Computed values

With MACE-MPA-0 (machine-learned potential), we obtain for a neutral phosphorus-on-indium antisite (site 4 of 7) in orthorhombic ordered In$_{0.875}$Al$_{0.125}$P$_{0.125}$As$_{0.875}$ [#25] (32-site supercell, all Δμ = 0 relative to the elemental phases) an E$_{form}$ of 1.88 eV.

Calculations on a neutral S-on-Te antisite (site 1 of 4) in MgHg4STe4 [Imm2] (50-atom cell, from the pure elements) with r2SCAN yield an E$_{form}$ of 0.07 eV.

Calculations on a neutral O interstitial in TlCdAsBr6 [P312] (27-atom cell, from the pure elements) with r2SCAN yield an E$_{form}$ of 0.22 eV.

Calculations on a neutral tantalum-on-niobium antisite (site 2 of 5) in tetragonal SnNb$_{14}$Ta [#123] (32-site supercell, all Δμ = 0 relative to the elemental phases) with MACE-MPA-0 (machine-learned potential) yield an E$_{form}$ of 0.07 eV.

Calculations on a neutral nickel-on-silicon antisite (9-fold site) in hexagonal Ni$_{6}$HfSi$_{4}$ [#187] (33-site supercell, all Δμ = 0 relative to the elemental phases) with r²SCAN+rVV10 (remark: doubtful: it includes the strain energy of another functional's geometry) yield an E$_{form}$ of 3.08 eV.

With r²SCAN+rVV10, we obtain for a neutral Se-on-Te antisite in Pt3S2Se2Te2 [C2/m] (27-atom cell, from the pure elements) an E$_{form}$ of -0.14 eV.

Calculations on a neutral iridium interstitial in tetragonal In$_{2}$PdIrBa [#129] (30-site supercell, all Δμ = 0 relative to the elemental phases) with PET-OMAD-S (machine-learned potential) yield an E$_{form}$ of 1.26 eV.

Calculations on a neutral Si vacancy (site 2 of 2) in SnSi2Ge3 [P-4m2] (24-atom cell, from the pure elements) with PBEsol yield an E$_{form}$ of 1.35 eV.

Calculations on a neutral carbon interstitial in triclinic NbTa$_{2}$Hf$_{3}$C$_{6}$ [#2] (24-site supercell, all Δμ = 0 relative to the elemental phases) with r2SCAN yield an E$_{form}$ of 4.68 eV.

With PET-MAD-S 1.6 (machine-learned potential), we obtain for a neutral arsenic-site vacancy in tetragonal SnNiRhLaAs [#129] (30-site supercell, all Δμ = 0 relative to the elemental phases) an E$_{form}$ of 3.67 eV.

Calculations on the neutral hydrogen interstitial in trigonal BaSbAsO$_{6}$ [#149] (27-site supercell, all Δμ = 0 relative to the elemental phases) with SCAN+rVV10 (remark: doubtful: it includes the strain energy of another functional's geometry) yield an E$_{form}$ of 1.02 eV.

With r2SCAN, we obtain for the neutral hydrogen interstitial in MgCu2-type Fe$_{2}$Yb (24-atom supercell, Yb-rich conditions) (remark: doubtful: it includes the strain energy of another functional's geometry) an E$_{form}$ of -0.24 eV.

Calculations on a neutral Xe interstitial in LaOs2B2 [Fddd] (30-atom cell, from the pure elements) with r2SCAN yield an E$_{form}$ of 10.48 eV.

With HSE06, we obtain for a neutral silicon-on-nickel antisite in tetragonal NiLaSiN [#129] (32-site supercell, all Δμ = 0 relative to the elemental phases) (remark: doubtful: it includes the strain energy of another functional's geometry) an E$_{form}$ of 0.33 eV.

With PBEsol, we obtain for a neutral molybdenum-site vacancy (site 4 of 7) in orthorhombic Mo$_{13}$Ti$_{3}$ [#38] (32-atom supercell, Ti-rich conditions) an E$_{form}$ of 3.75 eV.

Calculations on a neutral Pd vacancy (site 1 of 2) in MgPtPd4 [Cmmm] (36-atom cell, from the pure elements) with HSE06 (remark: doubtful: it includes the strain energy of another functional's geometry) yield an E$_{form}$ of 1.45 eV.

Calculations on a neutral tantalum-on-iridium antisite in tetragonal Ir$_{2}$TaMg [#123] (32-site supercell, all Δμ = 0 relative to the elemental phases) with OFR2 yield an E$_{form}$ of 2.16 eV.

With HSE06, we obtain for a neutral silicon-site vacancy (site 2 of 3) in monoclinic GeSi$_{5}$C$_{5}$Sn [#3] (24-site supercell, all Δμ = 0 relative to the elemental phases) (remark: doubtful: it includes the strain energy of another functional's geometry) an E$_{form}$ of 2.53 eV.

With HSE06, we obtain for a neutral silicon-site vacancy (next to 6 Hf and 3 Ti) in trigonal TiHfSi [#157] (27-site supercell, all Δμ = 0 relative to the elemental phases) (remark: doubtful: it includes the strain energy of another functional's geometry) an E$_{form}$ of 4.35 eV.

With r2SCAN, we obtain for a neutral nickel-site vacancy in tetragonal NiPd$_{2}$Sc [#123] (32-site supercell, all Δμ = 0 relative to the elemental phases) (remark: doubtful) an E$_{form}$ of 1.07 eV.

Calculations on a neutral iron-site vacancy in monoclinic CoFeP$_{4}$ [#10] (24-site supercell, all Δμ = 0 relative to the elemental phases) with r2SCAN (remark: doubtful: it includes the strain energy of another functional's geometry) yield an E$_{form}$ of 3.08 eV.

With PBEsol, we obtain for a neutral magnesium-site vacancy in rhombohedral Zr$_{2}$MgN [#160] (28-site supercell, all Δμ = 0 relative to the elemental phases) an E$_{form}$ of 2.22 eV.

Calculations on a neutral phosphorus-site vacancy (site 1 of 2) in hexagonal Sc$_{4}$P$_{3}$Te [#194] (48-site supercell, all Δμ = 0 relative to the elemental phases) with LDA (remark: doubtful: it includes the strain energy of another functional's geometry) yield an E$_{form}$ of 3.65 eV.

With PBEsol, we obtain for a neutral indium-site vacancy in tetragonal Sn$_{5}$In$_{4}$ [#139] (27-atom supercell, In-rich conditions) an E$_{form}$ of 0.47 eV.

Calculations on a neutral Pd-on-Ca antisite in Ca2MnPd9 [P4/mmm] (24-atom cell, from the pure elements) with PBEsol yield an E$_{form}$ of 1.81 eV.

Calculations on the neutral hydrogen interstitial in nordenskiöldine (CaB$_{2}$SnO$_{6}$) (40-site supercell, all Δμ = 0 relative to the elemental phases) with LDA (remark: doubtful: it includes the strain energy of another functional's geometry) yield an E$_{form}$ of 1.10 eV.

With SevenNet-l3i5 (machine-learned potential), we obtain for a neutral palladium-site vacancy (next to 1 Au, 8 Pd and 3 Pt) in monoclinic Au$_{2}$Pd$_{6}$Pt [#12] (36-site supercell, all Δμ = 0 relative to the elemental phases) an E$_{form}$ of 1.18 eV.

Calculations on a neutral lithium-site vacancy (site 1 of 2) in hexagonal LiO [#187] (48-atom supercell, O-rich conditions) with r²SCAN+D3(BJ) yield an E$_{form}$ of 0.78 eV.

With HSE06, we obtain for a neutral oxygen-site vacancy (site 2 of 4) in monoclinic Ga$_{2}$AlLi$_{3}$O$_{6}$ [#8] (36-site supercell, all Δμ = 0 relative to the elemental phases) an E$_{form}$ of 3.08 eV.

Calculations on a neutral phosphorus-on-tellurium antisite (site 2 of 2) in rhombohedral La$_{8}$P$_{3}$NTe$_{4}$ [#166] (32-site supercell, all Δμ = 0 relative to the elemental phases) with HSE06 (remark: doubtful: it includes the strain energy of another functional's geometry) yield an E$_{form}$ of 0.52 eV.

With r2SCAN, we obtain for a neutral tungsten-site vacancy (site 2 of 3) in hexagonal W$_{5}$VN$_{6}$ [#187] (48-site supercell, all Δμ = 0 relative to the elemental phases) (remark: doubtful) an E$_{form}$ of -2.86 eV.

Calculations on a neutral platinum-on-copper antisite in tetragonal Cu$_{4}$Pd$_{4}$Pt [#139] (27-site supercell, all Δμ = 0 relative to the elemental phases) with PET-OMat-S (machine-learned potential) yield an E$_{form}$ of 0.10 eV.